Calculated properties

Formula  Theory  Shortest interatomic distance across the interface [Å]  Interfacial dipole energy [eV]
magnesium oxide (100) with a dicobalt silicide (001) overlayer  r2SCAN+rVV10  2.13  1.54